Simulation summary

NaAg4Br5 in C2/m, #12, +2.4% equibiaxial strain in (001), other strain components zero / MACE-MPA-0 (machine-learned potential) / energy relative to the unstrained cell: 6.332 meV/atom / mean in-plane stress, positive in tension: 1.539 GPa